Simulation summary

According to rev-vdW-DF2, AlBr₂Cl* → AlBrCl* + Br* on Al/Sc-terminated Al₃Sc(111) has a dTS(Al-Br), breaking bond of 2.84 Å, a magnitude of the TS imaginary frequency with the slab atoms held fixed of 47 cm⁻¹, a net charge on the adsorbate at the saddle point (Bader partitioning) of -0.98 e and a ZPE(TS) − ZPE(reactant state) of -0.01 eV. According to rev-vdW-DF2, AlH(CH₃)Br(ads) → AlH(CH₃)(ads) + Br(ads) on Al-terminated Al₃Ti(110) has a dTS(Al-Br), breaking bond of 3.11 Å, a magnitude of the TS imaginary frequency with the slab atoms held fixed of 38 cm⁻¹, a net charge on the adsorbate at the saddle point (Bader partitioning) of -1.18 e and a ZPE(TS) − ZPE(reactant state) of -0.01 eV. At the rev-vdW-DF2 level, AlBr₂Cl(ads) → AlBrCl(ads) + Br(ads) on Al-terminated γ-TiAl(110) shows a dTS(Al-Br), breaking bond of 3.07 Å, a magnitude of the TS imaginary frequency with the slab atoms held fixed of 47 cm⁻¹, a net charge on the adsorbate at the saddle point (Bader partitioning) of -1.45 e and a ZPE(TS) − ZPE(reactant state) of -0.01 eV.